Calculated properties

When MnWC2 (space group P63/mmc) (on the lattice of MnWN2) is calculated with MGGAC, the electronic DOS in a window of about ±0.2 eV centered on the Fermi energy is 0.325 states/eV per atom and the maximum local spin moment is 2.907 Bohr magnetons.
We ran mBEEF on Cu3Lu2Y (space group P4/mmm) (at the lattice parameters of YLu2Au3) and found that its electronic DOS in a window of about ±0.2 eV centered on the Fermi energy is 0.533 states/eV per atom.
When ScNb4Fe5 (space group P4/mmm) is calculated with optB88-vdW+SOC, the electronic DOS in a window of about ±0.2 eV centered on the Fermi energy is 0.832 states/eV per atom, the maximum local spin moment is 1.152 Bohr magnetons and the largest orbital moment magnitude on any atom is 0.027 Bohr magnetons.
We ran BEEF-vdW on AuNi (space group Pm-3m) (at the lattice parameters of PdAu) and found that its electronic DOS in a window of about ±0.2 eV centered on the Fermi energy is 1.677 states/eV per atom, its avg. Fermi velocity vF is 1.947 10⁵ m/s, its spin polarization P close to the Fermi level is -73.41 % and its maximum local spin moment is 0.373 Bohr magnetons.
When Sc4SeTe2 (space group R-3m) ((11-20) in-plane biaxial strain of +0.5%) is calculated with DFT-PBEsol, the electronic DOS in a window of about ±0.2 eV centered on the Fermi energy is 1.042 states/eV per atom, the strain-induced change in total energy is 0.464 meV per atom and the average in-plane normal stress (+ tensile, − compressive) is 0.673 GPa.
We ran DFT-PBEsol on rock-salt CdTe (space group Fm-3m) (+1.5% equibiaxial strain in (110), other strain components zero) and found that its electronic DOS in a window of about ±0.2 eV centered on the Fermi energy is 0.487 states/eV per atom, its avg. Fermi velocity vF is 5.672 10⁵ m/s, its strain-induced change in total energy is 3.999 meV per atom and its average in-plane normal stress (+ tensile, − compressive) is 1.738 GPa.
We ran rev-vdW-DF2 on CHfNV (space group R3m) (under uniaxial strain of -0.75% in the [1-100] direction) and found that its electronic DOS in a window of about ±0.2 eV centered on the Fermi energy is 0.447 states/eV per atom and its avg. Fermi velocity vF is 3.981 10⁵ m/s.
When corundum-type O3V2 ((11-20) in-plane biaxial strain of +1%) is calculated with DFT (LDA), the electronic DOS in a window of about ±0.2 eV centered on the Fermi energy is 0.626 states/eV per atom, the spin polarization P close to the Fermi level is -10.01 % and the maximum local spin moment is 0.823 Bohr magnetons. In experiments on unstrained O3V2 (R-3c), the ordered moment is 1.2 μB (for V).